{"formula": "In3B2PAs4", "sg": "Imm2", "case": "(100) surface, 7.6 Å film", "xc": "hybrid DFT (HSE06)", "remark": "doubtful: it includes the strain energy of another functional's geometry", "surface energy [J/m2]": 0.39}